Simulation summary

At the r²SCAN on HSE06 geometries level, the aluminum–indium complex (AlHf–InHf) in m-HfO2 (charge -1, spin 1/2, about C1 symmetry, nucleus: Hf with 7 O at 2.03 to 2.28 Å, 3.68 Å from the atom with the most spin) (remark: this charge is never the stable one; the isotropic part lacks core polarization) shows a ¹⁷⁷Hf isotropic hyperfine parameter a_iso of -5.50 MHz and an axial part (A∥ − A_iso)/2 of the ¹⁷⁷Hf hyperfine tensor of 0.93 MHz.